First-principles data

compound, space group, system, measured, functional, remark, result
IrIn2, Fm-3m, -, -, optB88-vdW, -, average volume per atom 22.4 Å^3/atom
Ca2Pd4SiGeSb2, Amm2, on the lattice of Ca2Pd4SiGeAs2, -, SevenNet-0 (machine-learned potential), without LO-TO splitting, highest phonon wavenumber at q = 0 (without LO–TO splitting) 363 cm⁻¹
Ta4WMoPt2, Amm2, -, -, PET-OMAD-S (machine-learned potential), -, K_0 238 GPa
Y4Fe4B3C, I4mm, -, -, PET-OMat-S (machine-learned potential), doubtful: it relaxed to a cell whose proportions differ from the given one's by over 8%, transverse sound velocity v_t of the polycrystalline aggregate 3.009 km/s; θ_D^el 393.0 K
Na3H2At, I4/mmm, (001)-plane biaxial strain: -2%, -, r²SCAN+rVV10, -, theoretical VBM–CBM gap 3.87 eV
Cs3AgO2, Ibam, -, -, vdW-DF-cx, -, formation energy per atom -1.13 eV atom⁻¹
Gd2La2ON3, Pm, -, -, PBEsol, -, magnetization M 1.75 μ_B/atom
Ca6AlGa3As8, P1, -, -, PBEsol, -, average volume per atom 23.7 Å^3/atom
Ta7NbPt4, I4mm, -, -, PBEsol, -, average volume per atom 16.8 Å^3/atom
Al2SiGeP2, Cm, -, -, r2SCAN, -, cell parameter a 6.728 angstrom; lattice constant b 3.889 angstrom; c-axis lattice parameter 9.890 angstrom; density ρ 2.855 g/cc; mean distance to the closest neighbouring atom 2.372 angstrom; average distance between Si and its 4 nearest neighbours 2.411 angstrom
BaCl4, P-1, -, -, r2SCAN, without LO-TO splitting, highest phonon wavenumber at q = 0 (without LO–TO splitting) 410 cm⁻¹
KTlSn2Br6, R3, -, -, HSE06, -, formation energy per atom -1.11 eV atom⁻¹
Nb3Au, P4/mmm, -, -, PBEsol+DMFT, -, max. long-lived d moment (PM state) 0.132 Bohr magnetons; maximum short-time (τ = 0) d-shell moment 1.762 Bohr magnetons; quasiparticle mass renormalisation 1.112
NaLiCdTiO4, I-4, (001)-plane biaxial strain: +1.5%, -, PBEsol, -, total (electronic + ionic) dielectric constant 8.4
CdMnCr4Se8, F-43m, -, -, r2SCAN, -, average volume per atom 22.1 Å^3/atom
Fe3Ni5, P2/m, -, -, mBEEF, -, magnetization M 1.54 μ_B/atom
MgHfN2, I41/amd, -, -, PBEsol, -, formation energy per atom -1.62 eV atom⁻¹
Li2NaZnF6, Fm-3m, -, -, r2SCAN, -, formation energy per atom -2.34 eV atom⁻¹
CaNiGeSi2, I4mm, -, -, PET-OMat-S (machine-learned potential), -, frequency of the lowest Γ-point optical mode (negative values denote imaginary frequencies) 115.5 cm⁻¹
Sr2Zn2In2Al3Ga, C2, -, -, PET-OMat-S (machine-learned potential), -, K_0 44 GPa
HfTe, Pnma, -, -, r2SCAN, -, density ρ 10.62 g/cc; mean distance to the closest neighbouring atom 2.879 angstrom; cell parameter a 7.474 angstrom; lattice constant b 3.724 angstrom; c-axis lattice parameter 6.877 angstrom; average Hf-site bond length (8 nearest neighbors) 3.003 angstrom
TiIr, Cmmm, -, -, optB86b-vdW, -, formation energy per atom -0.89 eV atom⁻¹
Pb4HgS2Se3, R3m, -, -, PBEsol, doubtful, mean clamped-ion dielectric constant 8.938; long-wavelength index of refraction (isotropic average) 2.990
CuGa3Sb2Te2, P-4m2, -, -, PBEsol, -, K_0 53 GPa
TaTiN2, Cmc21, -, -, PBEsol, -, average volume per atom 10.1 Å^3/atom
Zr2AuC, R-3m, -, -, PBEsol, -, "C13 124.8 GPa; C33 244.4 GPa; C44 76.37 GPa; direction-averaged Drude plasma frequency 3.770 eV; in-plane Drude plasma frequency 4.015 eV; ħω_p,c 3.226 eV"
Cs2PoCl6, Fm-3m, -, "density = 3.82 g/cm³ (face-centered cubic), a = 10.59 Å (face-centered cubic)", r2SCAN, -, density ρ 3.774 g/cc; mean distance to the closest neighbouring atom 2.869 angstrom; cell parameter a 10.66 angstrom; average Cl nearest-neighbor distance 2.612 angstrom
MgCd3SeSTe2, Pm, -, -, PBEsol, doubtful, total (electronic + ionic) dielectric constant 10.5
ScGa2AlN4, P-42m, (100)-plane biaxial strain: -0.8%, -, PBE0, -, theoretical min. direct gap 4.849 eV
Nb4SiGe3Se4, I-42m, -, -, r²SCAN+D3(BJ), -, average volume per atom 18.8 Å^3/atom
K2SrSnTe4, I-42m, +1.5% [100] uniaxial strain, -, GLLB-SC, -, theoretical VBM–CBM gap 2.03 eV
Ba3Ti2O6, I4/mmm, -, -, PBEsol, -, C33 144.3 GPa; C44 44.47 GPa; Poisson's ratio (Voigt–Reuss–Hill average) 0.279; polycrystalline longitudinal elastic wave velocity v_l 5.566 km/s; transverse sound velocity v_t of the polycrystalline aggregate 3.082 km/s; θ_D^el 411.9 K